Calculated properties

HSE06 hybrid DFT run on 2H-molybdenum disulphide, Ti–H defect pair (Ti_Mo–H_i) finished: net spin moment (charge 0) = 1 μB, net spin moment (charge -1) = 0 μB
HSE06 hybrid DFT run on baddeleyite (zirconium dioxide), H–O defect pair (H_i–O_i) finished: net spin moment (charge +3) = 0 μB
HSE06 hybrid DFT run on beta-Ga2O3 (C2/m), Sn on Ga's site next to a vacancy of O finished: net spin moment (charge +1) = 0 μB
HSE06 hybrid DFT run on zircon-type ZrSiO4, F–F defect pair (F_O–F_O) (remark: the host may rearrange around F_O–F_O(-1)) finished: net spin moment (charge -1) = 1 μB